Simulation summary

We ran r²SCAN+rVV10 on rescaled rev-vdW-DF2 geometries on the Ta_Ir defect 2.3 Å beneath the Al/Ir-terminated (110) surface of IrAl (remark: the same calculation in rev-vdW-DF2 missed its lab check on pure metals) and found that its substitution energy of Ta for Ir relative to bulk Ta and bulk Ir is 1.68 eV and its E_seg (vs. equivalent site 4.4 Å deep, negative when this site is preferred) is -1.57 eV.
We ran BEEF-vdW on rescaled rev-vdW-DF2 geometries on F in place of one Ru atom 1.3 Å below the Al-terminated RuAl(100) surface (F relaxes off the site) (remark: the same calculation in rev-vdW-DF2 missed its lab check on pure metals; metastable, as the impurity lies over 1 eV lower away from the site) and found that its E_f(F_Ru) vs. HF(g) − 0.5 H2(g) and solid Ru is 2.45 eV and its E_seg (vs. equivalent site 4.3 Å deep, negative when this site is preferred) is 0.12 eV.
When Ta substituting for one Si atom 2.1 Å beneath the Ru/Si-terminated (110) surface of CsCl-type RuSi is calculated with RPBE on rescaled rev-vdW-DF2 geometries (remark: the same calculation in rev-vdW-DF2 missed its lab check on pure metals), the substitution energy of Ta for Si relative to bulk Ta and bulk Si is 0.11 eV and the E_seg (vs. equivalent site 4.2 Å deep, negative when this site is preferred) is -0.34 eV.
When substitutional Zn at a lattice site 0.7 Å below the stepped Ir(211) surface is calculated with RPBE on rescaled rev-vdW-DF2 geometries (remark: the same calculation in rev-vdW-DF2 missed its lab check on pure metals), the substitution energy of Zn for Ir relative to bulk Zn and bulk Ir is -0.84 eV and the E_seg (vs. equivalent site 4.6 Å deep, negative when this site is preferred) is -0.93 eV.
When the Ti(0001) slab with a single Mo-for-Ti substitution at 4.5 Å depth is calculated with r²SCAN+rVV10 on rescaled rev-vdW-DF2 geometries (remark: the same calculation in rev-vdW-DF2 missed its lab check on pure metals; magnetic, but relaxed without spin; run without spin, though it may be magnetic), the substitution energy of Mo for Ti relative to bulk Mo and bulk Ti is 0.53 eV.
When Ag on W's site in amorphous W2N (mean over sites) is calculated with r²SCAN (remark: not checked against measurements; a learned potential made the glass), the substitution energy relative to bulk Ag and bulk W is 1.41 eV.
When a single Ir-for-Al substitution 4.2 Å under the mixed Al–Ni termination of NiAl(110) is calculated with BEEF-vdW on rescaled rev-vdW-DF2 geometries (remark: the same calculation in rev-vdW-DF2 missed its lab check on pure metals), the substitution energy of Ir for Al relative to bulk Ir and bulk Al is 1.36 eV.
We ran BEEF-vdW on rescaled rev-vdW-DF2 geometries on substitutional Ga at a lattice site 0.7 Å below the stepped Mo(321) surface (remark: the same calculation in rev-vdW-DF2 missed its lab check on pure metals) and found that its formation energy of substitutional Ga at the Mo site relative to GaH3(g) − 3/2 H2(g) and Mo(s) is -2.59 eV and its E_seg (vs. equivalent site 4.0 Å deep, negative when this site is preferred) is -1.21 eV.